| compound | space group | system | functional | remark | result |
|---|---|---|---|---|---|
| cubic silver (Ag) | Fm-3m | isolated [111] wire in vacuum, 0.77 nm in diameter,, 19 atoms in one repeat length | PBEsol + non-self-consistent spin-orbit coupling on rescaled r2SCAN geometries | - | N(EF) 0.328 states/(eV atom) |
| IrAl | Pm-3m | free-standing 0.21 nm thick (110) film, 1 atomic layer | DFT (r2SCAN) | magnetic here, unlike the bulk, perhaps spuriously | N(EF) 0.867 states/(eV atom) |
| hexagonal niobium disilicide (NbSi2) | P6_222 | suspended (10-10)-oriented film, 0.37 nm in thickness,, 5-layer slab, Si-terminated on both sides, outermost Si–Si interlayer spacing 0.66 Å before relaxation | RPBE on rescaled r2SCAN geometries | - | N(EF) 0.586 states/(eV atom) |
| hexagonal tantalum nitride (TaN) | P-6m2 | isolated [2-1-10] wire in vacuum, 0.92 nm in diameter,, wire stoichiometry Ta9N9, 18 atoms in the 1D unit cell | PBEsol on rescaled r2SCAN geometries | functionals differ widely on its moments; another spin state competes | N(EF) 0.336 states/(eV atom) |
| cubic tantalum (Ta) | Im-3m | randomly distributed B interstitials, defect-to-lattice-site ratio 12.0:100 | DFT-PBEsol | - | N(EF) 0.97 states/(eV atom) |
| orthorhombic rhodium silicide (RhSi) | Pnma | randomly distributed Rh vacancies, 12.0 defects per 100 lattice sites, i.e. 24% of the Rh sublattice | DFT-PBEsol | - | N(EF) 0.33 states/(eV atom) |
| orthorhombic iridium monosilicide (IrSi) | Pnma | randomly distributed Ir vacancies, 12.0 defects per 100 lattice sites, i.e. 24% of the Ir sublattice | r2SCAN on PBEsol geometries | a cell changed shape, which a film might not allow | N(EF) 0.24 states/(eV atom) |
| hexagonal tungsten carbide (WC) | P-6m2 | isolated [2-1-10] wire in vacuum, 1.21 nm in diameter,, wire stoichiometry W16C16, 32 atoms in the 1D unit cell | PBEsol + non-self-consistent spin-orbit coupling on rescaled r2SCAN geometries | functionals differ widely on its moments; its moments gain little, and may vanish with more k-points; run without spin, though it may be magnetic | N(EF) 0.456 states/(eV atom) |
| cubic nickel monoaluminide (NiAl) | Pm-3m | suspended (110)-oriented film, 1.82 nm in thickness,, 9-atomic-layer slab, ordered H adsorption on the top side at a coverage of 8.6 × 10¹⁴ atoms/cm² | RPBE on rescaled r2SCAN geometries | - | N(EF) per atom of the conductor 0.445 states/(eV atom) |
| hexagonal palladium silicide (Pd2Si) | P-62m | randomly distributed Pd vacancies, 12.2 defects per 100 lattice sites, i.e. 18% of the Pd sublattice | DFT-PBEsol | a cell changed shape, which a film might not allow | N(EF) 0.24 states/(eV atom) |
| RuAl | Pm-3m | free-standing 1.05 nm thick (110) film, 5 atomic layers, with 7.9 O atoms/nm² adsorbed in an ordered layer on the top face | PBEsol on rescaled r2SCAN geometries | functionals differ widely on its moments | N(EF) per atom of the conductor 1.06 states/(eV atom) |
| cubic rhodium (Rh) | Fm-3m | isolated [110] wire in vacuum, 0.44 nm in diameter,, 3 atoms in one repeat length | DFT (r2SCAN) | the relaxation wasn't fully converged; magnetic here, unlike the bulk, perhaps spuriously | N(EF) 1.25 states/(eV atom) |